Computed values

Calculations on Ag2Ni3Sn2 (C2/m) with MACE-MPA-0 (machine-learned potential) yield a volume of 17.7 Å³ per atom. With SevenNet-0 (machine-learned potential), we obtain for orthorhombic Pb2AuSi2 (Aea2) a volume of 23.4 Å³ per atom.